Calculations on the reaction Mo(Cp)* + H* → Mo* + CpH* on Mo(321) with rev-vdW-DF2 (remark: the saddle is only one stage's, and another may be higher; DFT didn't follow the whole path) yield a molybdenum-carbon distance in the activated complex (bond being broken) of 2.51 Å, a d(C–H) at the transition state for the incipient bond of 1.21 Å, a TS imaginary mode frequency with a frozen slab (absolute value) of 418 1/cm, a net Bader charge of the adsorbate at the transition state of -0.67 e and a change in forward activation energy on including zero-point energy of 0.10 eV.